Calculated properties

Compound & Symmetry & Method & Calculated smallest direct gap [eV] \\
\hline
PZT 50/50 & No. 107 & PBE0 & 4.463 \\